the (100) AgGa₂La₈ surface in C2/m, No. 12 (18.1 Å film) was studied in mBEEF (remark: doubtful: it includes the strain energy of another functional's geometry), where its surface energy per unit area equals 0.84 J/m^2.
Within MACE-MPA-0 (machine-learned potential), the (101) CoSn₂ surface in I4/mcm, No. 140 (10.2 Å film) is found to have a surface energy per unit area of 0.78 J/m^2.
Within PBEsol, the (110) surface of Cu5Al4 in I4/mmm (5.6 Å film) is found to have a surface energy per unit area of 1.49 J/m^2.
the (001) Ge₄Ir₂Pt surface in C2/m, No. 12 (16.9 Å film) was studied in PET-OMat-S (machine-learned potential), where its surface energy per unit area equals 1.15 J/m^2.
the (010) Mo₆NbW₃ surface in P2₁/m, No. 11 (4.4 Å film) was studied in HSE06 (remark: doubtful: it includes the strain energy of another functional's geometry), where its surface energy per unit area equals 3.24 J/m^2.
Within TM, the (100) surface of SrMgPtGa2 in Imm2 (6.5 Å film) (remark: doubtful: it includes the strain energy of another functional's geometry) is found to have a surface energy per unit area of 1.11 J/m^2.
the (100) C₂TaV surface in C2/m, No. 12 (6.5 Å film) was studied in PET-MAD-S 1.6 (machine-learned potential), where its surface energy per unit area equals 1.61 J/m^2.
the (010) Ge₂In₄Sr₃ surface in C2/m, No. 12 (9.2 Å film) was studied in HSE06 (remark: doubtful: it includes the strain energy of another functional's geometry), where its surface energy per unit area equals 0.71 J/m^2.